DFT results

compound; symmetry; system; method; remark; result
CaPd4Ga2Al(10-10) slab; R-3m; 3.7 Å film; HSE06 hybrid DFT; doubtful; density of states within about 0.2 eV of the Fermi level 0.279 states/eV per atom
ordered RbCl0.8I0.2(010) slab; C2/m; 9.4 Å film; HSE12; -; computed band gap 4.92 eV
Y3ScC2Se2; P3m1; (11-20) surface, 7.3 Å film; DFT-LDA; -; ionization energy 3.96 eV
LuCuAl; P31m; Al_{Cu}⁰ (6-fold site), 27-atom cell, from the pure elements; AM05; doubtful: it includes the strain energy of another functional's geometry; defect formation energy 0.39 eV
BaH4O2Br2; C2/c; N_{O}, 1 in 16; HSE06 hybrid DFT; -; "lattice constant a 10.54 Å; lattice constant b 7.248 Å; lattice constant c 8.424 Å; mean distance from the doped site to its 2 nearest neighbours 1.026 Å; change in volume per atom 0.389 %"
Y2OBr2; C2/m; freestanding sheet, 1 layer; r2SCAN+D3(BJ); -; ionization energy 4.33 eV
Mg5Ni3O8; R-3m; -; PBEsol+DMFT; -; "largest lasting moment of a d shell in the paramagnet 1.887 μB; largest instantaneous moment of a d shell 1.914 μB"
ordered LaGa0.5Al2.5; Amm2; -; DFT (PBEsol); -; volume 21.5 Å³/atom
BaRh2Sb(11-20) slab; R-3m; 9.0 Å film; r2SCAN meta-GGA; -; surface energy 0.99 J/m2
ordered Hf0.8Zr0.2SSe; Cm; -; r2SCAN+D3(BJ); doubtful; mean electron mass 0.60 m_e
TiIrCo4; F-43m; -; r2SCAN meta-GGA; doubtful; bulk modulus 226 GPa
Fe2Co2PtNi; P-3m1; -; r2SCAN meta-GGA; -; "density of states within about 0.2 eV of the Fermi level 0.383 states/eV per atom; spin polarisation near the Fermi level -31.78 %; largest spin moment on one atom 3.008 μB"